Formula	Space group	Case	Functional	Remark	Result
Fe2PI	P-6m2	-	PW91	doubtful	heat of formation 0.07 eV per atom
AgInSeS	I212121, orthorhombic	+1% biaxial strain in the (010) plane	PBE	-	maximum distance from S to its first-shell neighbors 2.566 Å; lattice strain Δd/d0 of the (010) planes -1.376 %
ZrSi3Ge4	Pmm2, orthorhombic	-	PET-OMAD-S (machine-learned potential)	-	heat of formation 0.19 eV per atom
TaWCo6	P4/mmm, tetragonal	-	LDA	-	electronic density of states near the Fermi level (within about 0.2 eV) 0.967 states/eV per atom
In2Ga4AlSb7	Imm2, orthorhombic	-	PBE+D3(BJ)	doubtful: it includes the strain energy of another functional's geometry	heat of formation -0.07 eV per atom
thortveitite-type copper(II) diphosphate	-	on the lattice of Mn2P2O7	HSE06	-	total magnetic moment per atom 0.18 Bohr magnetons per atom
tetragonal lanthanum oxide fluoride	P4/nmm, tetragonal	-	PBE	-	bulk elastic modulus 105 GPa
HP-LaPtSn	-	-	PET-OMat-S (machine-learned potential)	-	heat of formation -1.07 eV per atom
ZrTiN2	P-6m2, hexagonal	+1.5% biaxial strain in the (0001) plane	SCAN	-	calculated E_gap 0.00 eV
Al2PAs	Pmn21, orthorhombic	on the lattice of Ga2PAs	PBEsol	doubtful	CBM effective mass 0.31 m₀
ScHfN2F	P-6m2, hexagonal	-	LDA	-	electronic density of states near the Fermi level (within about 0.2 eV) 0.312 states/eV per atom
SnSiO4	P21, monoclinic	-	PBE	-	crystal density 3.513 g/cm3; mean NN distance 1.745 Å; unit-cell edge length a 5.296 Å; b 4.862 Å; lattice constant c 7.741 Å; conventional unit-cell parameter β 90.04 degrees
germanium(IV) selenide (GeSe2)	-	two-dimensional (2D) nanosheet	PBE	doubtful: the smearing may have much effect on the result	average in-plane Young's modulus Y2D 46.91 N/m
Sr2CoWS6	Fm-3m, cubic	-	PBE	-	electronic density of states near the Fermi level (within about 0.2 eV) 0.475 states/eV per atom; electron spin polarization in an energy window around EF -8.68 %; largest local spin magnetic moment μ_spin 1.194 μB
Hf5S6Se4	P3m1, trigonal	+1% biaxial strain in the (0001) plane	SevenNet-0+D3(BJ) (machine-learned potential)	-	strain energy Es 1.960 meV atom⁻¹; avg. in-plane stress (+ = tension) 1.394 GPa
WMo3S6Se2	Cm, monoclinic	+4.5% biaxial strain in the (100) plane	GFN1-xTB (tight binding)	doubtful: it relaxed to a cell whose proportions differ from the given one's by over 8%	cell volume per atom 19.5 A^3/atom